Calculated properties

We ran v2-sregTM on Mg-site Cd (Cd(Mg)) in MgRhZn (space group No. 107) (sublattice concentration 1/9) and found that its average DOS within approximately ±0.4 eV of the Fermi level is 0.292 states/eV per atom.